Simulation summary

formula  theory  Eb [eV]  memory window width [V]  log₁₀(t_ret/s)  log₁₀(t_erase/s)
three-coordinate oxygen vacancy neighboring tin and strontium in a 5 nm HfO2 film with a 2.6 nm SiO2 underlayer  Ours   (r²SCAN, Freysoldt)  2.80  4.47  5.73  -0.582